Calculated properties

1. gaseous SiH2(NCO), name: dihydrido(isocyanato)silicon: ωB97M-V//ωB97X-D3(BJ) change in the cation's energy on relaxing from the neutral's geometry -1.04 eV, change in the anion's energy on relaxing from the neutral's geometry -0.65 eV
2. gaseous TiCl3(OtBu), name: (tert-butoxo)trichlorotitanium: ωB97M-V//ωB97X-D3(BJ) (remark: the ion is at best metastable) change in the cation's energy on relaxing from the neutral's geometry -0.83 eV
3. gaseous AlMe(OiPr), name: isopropoxo(methyl)aluminium: ωB97M-V//ωB97X-D3(BJ) change in the cation's energy on relaxing from the neutral's geometry -1.00 eV, change in the anion's energy on relaxing from the neutral's geometry -0.28 eV
4. gaseous NbF5(NH3), name: amminepentafluoroniobium: ωB97M-V//ωB97X-D3(BJ) change in the cation's energy on relaxing from the neutral's geometry (the cation is in loosely held pieces) -2.62 eV, change in the anion's energy on relaxing from the neutral's geometry -0.79 eV
5. gaseous SiH2(C2H4), name: (ethylene)dihydridosilicon: ωB97M-V//ωB97X-D3(BJ) change in the cation's energy on relaxing from the neutral's geometry -0.84 eV
6. gaseous WBr5, name: tungsten pentabromide: ωB97M-V//ωB97X-D3(BJ) change in the cation's energy on relaxing from the neutral's geometry -0.09 eV, change in the anion's energy on relaxing from the neutral's geometry -0.26 eV
7. gaseous Rh(acac)(chd), name: (acetylacetonato)(1,3-cyclohexadiene)rhodium: ωB97M-V//ωB97X-D3(BJ) change in the cation's energy on relaxing from the neutral's geometry -0.31 eV
8. gaseous Ta(NtBu)(NEt2), name: (tert-butylimido)(diethylamido)tantalum: ωB97M-V//ωB97X-D3(BJ) change in the cation's energy on relaxing from the neutral's geometry (the cation is rearranged) -0.31 eV, change in the anion's energy on relaxing from the neutral's geometry -0.29 eV
9. gaseous BHBr, name: bromohydridoboron: ωB97M-V//ωB97X-D3(BJ) change in the cation's energy on relaxing from the neutral's geometry -1.18 eV, change in the anion's energy on relaxing from the neutral's geometry -0.55 eV
10. gaseous IrH(PF3)4, name: hydridotetrakis(trifluorophosphine)iridium: ωB97M-V//ωB97X-D3(BJ) change in the cation's energy on relaxing from the neutral's geometry -1.30 eV
11. gaseous dioxane, name: 1,4-dioxane: ωB97M-V//ωB97X-D3(BJ) change in the cation's energy on relaxing from the neutral's geometry -0.37 eV
12. gaseous Zr(OMe)3(SMe), name: (methanethiolato)trimethoxozirconium: ωB97M-V//ωB97X-D3(BJ) change in the cation's energy on relaxing from the neutral's geometry -0.50 eV
13. gaseous NbBr, name: niobium monobromide: ωB97M-V//ωB97X-D3(BJ) change in the cation's energy on relaxing from the neutral's geometry -0.10 eV
14. gaseous MoCp2Br, name: bromobis(cyclopentadienyl)molybdenum: ωB97M-V//ωB97X-D3(BJ) (remark: a ground state's spin is unsure; spin-contaminated) change in the cation's energy on relaxing from the neutral's geometry -0.13 eV
15. gaseous SnMe(NH2)2, name: diamido(methyl)tin: ωB97M-V//ωB97X-D3(BJ) change in the cation's energy on relaxing from the neutral's geometry -1.00 eV, change in the anion's energy on relaxing from the neutral's geometry -0.64 eV
16. gaseous C2H6, name: ethane: ωB97M-V//ωB97X-D3(BJ) change in the cation's energy on relaxing from the neutral's geometry -0.90 eV
17. gaseous ZnCl(Me-amd), name: chloro(N,N'-dimethylacetamidinato)zinc: ωB97M-V//ωB97X-D3(BJ) change in the cation's energy on relaxing from the neutral's geometry -0.17 eV
18. gaseous GeH2(NMe2), name: (dimethylamido)dihydridogermanium: ωB97M-V//ωB97X-D3(BJ) change in the cation's energy on relaxing from the neutral's geometry -0.89 eV, change in the anion's energy on relaxing from the neutral's geometry -0.72 eV
19. gaseous Ir(acac)2, name: bis(acetylacetonato)iridium: ωB97M-V//ωB97X-D3(BJ) change in the cation's energy on relaxing from the neutral's geometry -0.11 eV, change in the anion's energy on relaxing from the neutral's geometry -0.06 eV
20. gaseous CrO2HEt, name: ethylhydridodioxochromium: ωB97M-V//ωB97X-D3(BJ) change in the cation's energy on relaxing from the neutral's geometry (the cation is rearranged) -3.92 eV, change in the anion's energy on relaxing from the neutral's geometry (the anion is rearranged) -1.80 eV
21. gaseous BHMe, name: hydrido(methyl)boron: ωB97M-V//ωB97X-D3(BJ) change in the cation's energy on relaxing from the neutral's geometry -1.07 eV
22. gaseous GaMe(dmae), name: (2-dimethylaminoethoxo)(methyl)gallium: ωB97M-V//ωB97X-D3(BJ) change in the cation's energy on relaxing from the neutral's geometry -1.29 eV, change in the anion's energy on relaxing from the neutral's geometry -0.59 eV
23. gaseous Hf(EtCp)(NMe2), name: (dimethylamido)(ethylcyclopentadienyl)hafnium: ωB97M-V//ωB97X-D3(BJ) (remark: spin-contaminated) change in the cation's energy on relaxing from the neutral's geometry (the cation is rearranged) -0.80 eV, change in the anion's energy on relaxing from the neutral's geometry -0.06 eV
24. gaseous IrHCl, name: chlorohydridoiridium: ωB97M-V//ωB97X-D3(BJ) change in the cation's energy on relaxing from the neutral's geometry -0.14 eV
25. gaseous TeH(OEt), name: ethoxohydridotellurium: ωB97M-V//ωB97X-D3(BJ) change in the cation's energy on relaxing from the neutral's geometry -0.35 eV
26. gaseous SiF2(OEt), name: ethoxodifluorosilicon: ωB97M-V//ωB97X-D3(BJ) change in the cation's energy on relaxing from the neutral's geometry -1.58 eV, change in the anion's energy on relaxing from the neutral's geometry -0.88 eV
27. gaseous AlCl(NHMe), name: chloro(methylamido)aluminium: ωB97M-V//ωB97X-D3(BJ) change in the cation's energy on relaxing from the neutral's geometry -1.00 eV, change in the anion's energy on relaxing from the neutral's geometry -0.46 eV
28. gaseous ZnEt(NCO), name: ethyl(isocyanato)zinc: ωB97M-V//ωB97X-D3(BJ) change in the cation's energy on relaxing from the neutral's geometry -0.75 eV
29. gaseous Mo(N2), name: (dinitrogen)molybdenum: ωB97M-V//ωB97X-D3(BJ) change in the cation's energy on relaxing from the neutral's geometry -0.60 eV, change in the anion's energy on relaxing from the neutral's geometry -0.03 eV
30. gaseous Ge(O)Me2, name: dimethyloxogermanium: ωB97M-V//ωB97X-D3(BJ) change in the cation's energy on relaxing from the neutral's geometry -0.34 eV
31. gaseous Rh(O2CH)3, name: tris(formato)rhodium: ωB97M-V//ωB97X-D3(BJ) change in the cation's energy on relaxing from the neutral's geometry -0.17 eV, change in the anion's energy on relaxing from the neutral's geometry -1.60 eV
32. gaseous V(SH)3, name: tris(sulfanyl)vanadium: ωB97M-V//ωB97X-D3(BJ) (remark: spin-contaminated) change in the cation's energy on relaxing from the neutral's geometry -0.45 eV